First-principles data

[WC] Hf3Si (space group Pm-3n), Ge dopant on a Si site (GeSi), 25% Ge substitution: D(E) averaged from about 0.4 eV below to about 0.4 eV above EF = 1.060 states/eV per atom
[AM05] AlRh3 (space group P4/mbm): D(E) averaged from about 0.4 eV below to about 0.4 eV above EF = 0.885 states/eV per atom
[r²SCAN] BPt3 (space group P6322), Al dopant on a B site (AlB), substituted fraction x = 1/6: D(E) averaged from about 0.4 eV below to about 0.4 eV above EF = 0.468 states/eV per atom
[HSE] AgCo4Ta (space group F-43m), neutral Ag antisite on the Ta site (AgTa), supercell size: 24 atoms (remark: doubtful: the cells may be in different spin or electronic states, so their differences needn't come from the stated change): D(E) averaged from about 0.4 eV below to about 0.4 eV above EF = 0.359 states/eV per atom, near-EF spin polarization = -9.94 %, total spin magnetic moment of the cell = 28.5 Bohr magnetons, largest local magnetic moment (spin contribution) = 2.086 Bohr magnetons